LDA run on Li2CdTl(110) (F-43m, #216), 4.8 Å thick finished: density of states N(E) averaged over approximately E_F ± 0.2 eV = 0.375 states/eV per atom
r2SCAN run on Ru2Co5 (R-3m), (0001) surface, 14.2 Å film finished: density of states N(E) averaged over approximately E_F ± 0.2 eV = 0.968 states/eV per atom, spin polarization near the Fermi level = -17.82 %, maximum site-projected spin moment = 2.039 Bohr magnetons
r2SCAN run on RhNiCu2 (C2/m, #12) finished: density of states N(E) averaged over approximately E_F ± 0.2 eV = 1.157 states/eV per atom, average Fermi velocity = 2.819 10⁵ m/s, Voigt–Reuss–Hill shear modulus = 76.40 GPa, E_VRH = 204.0 GPa, Voigt-Reuss-Hill Poisson ratio ν_VRH = 0.335, longitudinal sound speed in the polycrystalline material = 5.516 km/s
r2SCAN+SOC run on Hf2Se, thin film exposing the (0001) face, t ≈ 12 Å, outermost Hf atoms replaced with Zr finished: density of states N(E) averaged over approximately E_F ± 0.2 eV = 1.188 states/eV per atom